DFT results

Crystal & Space group & Method & Result \\
\hline
tetragonal Hg4SeSPo2 & No. 82 & optB88-vdW & E_f -0.06 eV/atom \\
tetragonal NiPdFe & No. 107 & EAM (force field) & lowest optical phonon frequency at Γ (imaginary shown as negative) 139.1 cm^-1 \\
triclinic GaSnCsF6 & No. 1 & AM05 & cell volume per atom 19.1 Å³ per atom \\
tetragonal PtTa & No. 129 & MS-PBEl & cell volume per atom 16.4 Å³ per atom \\